Calculated properties

CaSc2NbO6 [R32] by MACE-MPA-0 (machine-learned potential) => formation energy per atom -3.1 eV/atom
WAlN2 [P3m1], +1.5% (0001) biaxial strain by PW91 => density of states N(E) averaged over approximately E_F ± 0.2 eV 0.711 states/eV per atom, average band velocity magnitude at E_F 2.314 10⁵ m/s
NbWCN [Pmma], -4.5% biaxial strain in the (001) plane, other dimensions held by PET-OMAD-S (machine-learned potential) => total energy per atom referenced to zero strain 112.5 meV atom⁻¹, mean in-plane stress σ_∥ (positive = tensile) -42.88 GPa
InBNSb [R3m] by SevenNet-0 (machine-learned potential) (remark: doubtful: it relaxed to a cell whose proportions differ from the given one's by over 8%) => minimum optical phonon frequency ω_min at the Γ point (imaginary modes negative) 65.02 cm-1